DFT results

Crystal  Case  Functional  Remark  C_Q (e²qQ/h) of ¹⁷O [MHz]
amorphous InGaZnO4 (cooled at 3 K/ps)  O atom (bonded to 2 In and 1 Ga at 1.83 to 2.23 Å), defect-free, quenched sample 5  LAK on r2SCAN geometries  such values missed their lab check; a learned potential made the glass  4.82